Simulation summary

When tetragonal Au₂SeSO₈ in P4̄, no. 81 is calculated with BLYP (remark: doubtful: it includes the strain energy of another functional's geometry), the energy of formation is -0.23 eV/atom.